Simulation summary

Compound & Symmetry & Functional & Calculated band gap [eV] \\
\hline
BaCaCuO₃ & C2/m, no. 12 & HSE06 hybrid DFT & 2.6 \\